Computed values

At the r²SCAN+U+rVV10 level, tetragonal KVBr2F2 [No. 123] shows a volume of 22.0 Å³/atom. According to r²SCAN+rVV10, monoclinic K3GdF6 [No. 14] has a ΔE_f of -3.55 eV atom⁻¹. According to r²SCAN+U, geikielite (MgTiO3) [R-3] has a magnetic moment of 0.00 Bohr magnetons per atom. According to DFT-HSE06, tetragonal KNaPdF6 [No. 129] has a computed VBM–CBM gap of 4.30 eV.